[r2SCAN+rVV10] As2 Ir4 Si3 Te3 (P-1, triclinic): volume = 18.6 Å³/atom
[r²SCAN] thallium niobium oxide (Tl4Nb4O13) (F-43m, cubic): volume = 14.3 Å³/atom